{"formula": "α-cristobalite SiO2(101) surface with 4.9 single silanol groups per nm²", "case": "band of the O-H stretch of hydrogen-bonded OH2 bonded to Mg (one mode per cell) at the reacting site before the step Mg-O-H* + Hf(NMe2)4 → Mg-O-Hf(NMe2)3* + HNMe2 (earlier: MgCp2 binds at O-H and loses Cp as CpH, then H2O replaces the grafted group's Cp with OH, releasing CpH), 1.6 nm² supercell", "xc": "r2SCAN+rVV10", "remark": "such values missed their lab check in r2SCAN+rVV10; other bonds also changed, which the equation doesn't show", "harmonic frequency [1/cm]": 3255, "harmonic frequency with H replaced by D [1/cm]": 2368}
{"formula": "Si(001)-(2×1):H surface (termination intact outside the sites involved)", "case": "band of the symmetric C-H stretch of CH3 bonded to Si (one mode per cell) at the reacting site after the step SiH3CH3(g) → SiH3* + CH3* (at the two atoms of one dimer (bare Si and bare Ge)), 2.4 nm² supercell", "xc": "GGA-PBEsol", "remark": "the product may have lower forms", "harmonic frequency [1/cm]": 2947}